Simulation summary

[r2SCAN meta-GGA] SrZn3O4 [Cm]: ε_∞ (r2SCAN) = 3.90
[r2SCAN meta-GGA] Al3AgAs2Se2 [P-4m2]: ε_∞ (r2SCAN) = 7.04
[r2SCAN meta-GGA] CsRbSe5 [P212121]: ε_∞ (r2SCAN) = 5.67
[r2SCAN meta-GGA] chalcopyrite GaAgSe2: ε_∞ (r2SCAN) = 7.76 [experiment: electronic permittivity 6.8 (298 K)]
[r2SCAN meta-GGA] SnHg2S4 [I-42m]: ε_∞ (r2SCAN) = 6.88
[r2SCAN meta-GGA] Sr2Bi2Te5 [P-3m1]: ε_∞ (r2SCAN) = 11.02
[r2SCAN meta-GGA] Zn2MgS3 [Cc]: ε_∞ (r2SCAN) = 4.80
[r2SCAN meta-GGA] BaCaMgP2 [Cmc21]: ε_∞ (r2SCAN) = 7.49